First-principles data

r2SCAN meta-GGA gives an O atom (bonded to 4 Zn; 3.04 Å from the defect) at interstitial H (charge -1; as H on metal; nearest metals Zn at 1.6 Å, Zn at 1.7 Å, Ga at 2.7 Å, In at 2.9 Å and In at 3.3 Å) in amorphous InGaZnO4 (cooled at 3 K/ps) (remark: such values missed their lab check; a learned potential made the glass; usually not the lowest form at this charge) a C_Q(¹⁷O) of 1.15 MHz and a quadrupolar asymmetry of 0.68.